According to HSE06, a (010) film of NbW (about 11 Å thick ({100} on the underlying cubic axes), with Ta for the outermost W) has an average DOS within approximately ±0.2 eV of the Fermi level of 0.925 states/eV per atom. At the MS-PBEl level, CNb$_2$Sb(11-20) surface [No. 166] (6.5 Å film) shows an average DOS within approximately ±0.2 eV of the Fermi level of 0.798 states/eV per atom. At the mBEEF level, a (10-10) surface slab of scandium nickel aluminum silicide (Sc$_3$NiAl$_3$Si$_2$) (about 11 Å thick (on the ordered crystal's own axes), with Y for the outermost Sc) shows an average DOS within approximately ±0.2 eV of the Fermi level of 0.263 states/eV per atom. According to HSE06, the (001) facet of Ca-Ir-In compound CaIrIn$_4$ [No. 51] (22.3 Å film) has an average DOS within approximately ±0.2 eV of the Fermi level of 0.346 states/eV per atom. At the HSE06 level, the (110) facet of Ni-Cu compound Ni$_5$Cu [No. 123] (6.9 Å film) (remark: doubtful: the cells may be in different spin or electronic states, so their differences needn't come from the stated change) shows an average DOS within approximately ±0.2 eV of the Fermi level of 0.163 states/eV per atom, a spin polarization near the Fermi level of 15.57 % and a max. atomic spin moment m$_s$ of 1.025 μ_B. At the rev-vdW-DF2 level, a (110) surface slab of Pt-Ag compound PtAg (about 8 Å thick ({100} on the underlying cubic axes)) shows an average DOS within approximately ±0.2 eV of the Fermi level of 0.738 states/eV per atom. According to PBEsol, a (100) surface slab of Ru-Al compound RuAl$_8$ (about 13 Å thick ({110} on the underlying cubic axes), with Ga for the outermost Al) has an average DOS within approximately ±0.2 eV of the Fermi level of 0.428 states/eV per atom. At the HSE06 level, the (100) surface of YRh2Sn [I4/mmm] (4.5 Å film) shows an average DOS within approximately ±0.2 eV of the Fermi level of 0.329 states/eV per atom. According to r2SCAN, CHf$_4$N(010) surface [No. 65] (11.3 Å film) has an average DOS within approximately ±0.2 eV of the Fermi level of 0.643 states/eV per atom. At the HSEsol level, the (0001) facet of Ta-Nb-Co compound Ta$_2$NbCo$_9$ [No. 166] (18.5 Å film) shows an average DOS within approximately ±0.2 eV of the Fermi level of 0.280 states/eV per atom, a spin polarization near the Fermi level of -9.40 % and a max. atomic spin moment m$_s$ of 1.749 μ_B. According to HISS, a (10-10) surface slab of Y-Rh-Au compound Y$_3$Rh$_2$Au$_3$ (about 12 Å thick (on the ordered crystal's own axes), with Ru for the outermost Rh) has an average DOS within approximately ±0.2 eV of the Fermi level of 0.357 states/eV per atom. At the HSE06 level, the (110) facet of Hf-Zr-Cu compound HfZr$_2$Cu [No. 123] (6.7 Å film) shows an average DOS within approximately ±0.2 eV of the Fermi level of 1.101 states/eV per atom. At the HSE06 level, the (010) facet of Ba-Sr-Pd compound Ba$_2$Sr$_3$Pd [No. 71] (11.9 Å film) shows an average DOS within approximately ±0.2 eV of the Fermi level of 0.798 states/eV per atom. At the BEEF-vdW level, a (110) surface slab of La-Ag-Cu compound LaAgCu (about 8 Å thick (on the ordered crystal's own axes), with Lu for the outermost La) shows an average DOS within approximately ±0.2 eV of the Fermi level of 0.701 states/eV per atom. According to HISS, the (101) surface of Y5PdCu4 [P4/mmm] (10.1 Å film) has an average DOS within approximately ±0.2 eV of the Fermi level of 0.509 states/eV per atom. At the PBEsol level, a (11-20) surface slab of palladium gold tin antimonide (PdAuSnSb) (about 8 Å thick) shows an average DOS within approximately ±0.2 eV of the Fermi level of 0.453 states/eV per atom. At the PBEsol level, the Ni-Cu-Al compound NiCu$_2$Al$_2$ [No. 8] shows an average DOS within approximately ±0.2 eV of the Fermi level of 0.276 states/eV per atom, a G$_{VRH}$ of 50.12 GPa, a VRH-averaged elastic modulus E of 135.4 GPa, a polycrystalline Poisson's ratio ν (Hill average) of 0.351, a longitudinal sound velocity v$_l$ (polycrystalline) of 5.770 km/s and a polycrystalline shear wave velocity of 2.766 km/s. At the PBEsol level, the (0001) facet of Nb-Ir compound NbIr$_3$ [No. 194] (8.9 Å film) shows an average DOS within approximately ±0.2 eV of the Fermi level of 0.778 states/eV per atom. At the LDA level, a sheet of Nb2WS4Se2 [Cm] (2 layers) shows an average DOS within approximately ±0.2 eV of the Fermi level of 0.661 states/eV per atom. According to r2SCAN, the (11-20) facet of Pt-Cu-Al compound Pt$_2$Cu$_3$Al$_2$ [No. 160] (4.1 Å film) has an average DOS within approximately ±0.2 eV of the Fermi level of 0.634 states/eV per atom. At the r2SCAN+SOC level, the (110) surface of GaGe2Bi [I-42d] (4.2 Å film) shows an average DOS within approximately ±0.2 eV of the Fermi level of 0.306 states/eV per atom. At the EV93 level, CN$_2$Nb$_2$Ti(110) surface [No. 139] (4.3 Å film) (remark: doubtful) shows an average DOS within approximately ±0.2 eV of the Fermi level of 0.535 states/eV per atom. At the PBEsol+SOC level, plutonium osmium silicide (PuOs$_2$Si$_2$) [No. 139] shows an average DOS within approximately ±0.2 eV of the Fermi level of 1.529 states/eV per atom, a max. atomic spin moment m$_s$ of 4.331 μ_B and a max. abs. orbital moment on a single atom of 2.738 μ_B. According to r2SCAN, a (110) surface slab of calcium lanthanum sulfide (CaLaS$_2$) (about 12 Å thick ({100} on the underlying cubic axes)) has an average DOS within approximately ±0.2 eV of the Fermi level of 0.356 states/eV per atom.